Computed values

r²SCAN predicts that an O monovacancy next to an interstitial H atom (V_O–H_i) in rutile titanium(IV) oxide [P42/mnm, #136] (charge +1, C2v symmetry) (remark: the perfect host has unstable modes in r2SCAN; the H fills the vacancy) has a H–Ti separation averaged over 3 neighbours of the defect's hydrogen atom (78-site supercell, single-k-point sampling) of 2.100 Å and a net integrated spin magnetization of 0 μ_B.